DFT results

Calculations on InYSc2N4 (Pmm2) with PET-OMAD-S (machine-learned potential) yield a frequency of the lowest Γ-point optical mode (negative values denote imaginary frequencies) of 82.36 1/cm.
With PET-OMat-S (machine-learned potential), we obtain for Cd6S3Se2Te (Cm) (+1% axial strain in the [100] direction) a strain energy E_s of 0.401 meV/atom and a uniaxial stress (+ tensile, − compressive) of 0.453 GPa.
Calculations on ZnSnO2 (Imma) with PBE+D3(BJ) yield a cell volume per atom of 16.8 Å³/atom.
With r2SCAN, we obtain for TaSiC2 (P3m1) (ordered, space group P3m1, 25% unlike pairs) an electronic density of states near the Fermi level (within about 0.4 eV) of 0.226 states/eV per atom.
Calculations on RuSi (P63/mmc) (started as NiAs type) with PBEsol (remark: doubtful) yield an average electron speed at the Fermi level of 2.447 10⁵ m/s.
Calculations on Cs2LiScCl6 (R-3m) (+3.6% biaxial strain in the (10-10) plane) with PBEsol yield a strain along the (10-10) plane normal of -2.112 %.
Calculations on FeCoPtNi (P2/m) with LDA yield a cell volume per atom of 11.6 Å³/atom.
With PBE, we obtain for Na2HCl (R-3m) (remark: doubtful) an extraordinary minus ordinary refractive index of -0.033.
Calculations on ScVC2 (R-3m) with r2SCAN+rVV10 yield an electronic density of states near the Fermi level (within about 0.2 eV) of 0.190 states/eV per atom and an average electron speed at the Fermi level of 4.588 10⁵ m/s.
Calculations on Cs (Im-3m) (-1.6% axial strain in the [001] direction) with PBEsol yield an electronic density of states near the Fermi level (within about 0.2 eV) of 1.281 states/eV per atom and an average electron speed at the Fermi level of 5.325 10⁵ m/s.
Calculations on ordered AlP0.25As0.5Sb0.25 (Pmm2) (+2.4% axial strain in the [100] direction) with PBE+D4 yield a strain energy E_s of 4.277 meV/atom and a uniaxial stress (+ tensile, − compressive) of 2.385 GPa.
With revTPSS, we obtain for NiAuIn2 (P2/m) (remark: doubtful: it includes the strain energy of another functional's geometry) a ΔH_f of -0.15 eV/atom.
With PBEsol, we obtain for InAlO3 (P6_3/mmc) (at a pressure of 3 GPa) an average electron effective mass of 0.27 m₀.
Calculations on La3Ir8Ag (R3m) with PET-MAD-S 1.6 (machine-learned potential) yield a ΔH_f of -0.52 eV/atom.
With r2SCAN, we obtain for arsenopyrite FeAsS (under biaxial strain of -1.5% in the (001) plane) an average electron effective mass of 2.14 m₀.
With PET-OMat-S (machine-learned potential), we obtain for Co2PSb (P-6m2) a ΔH_f of -0.22 eV/atom.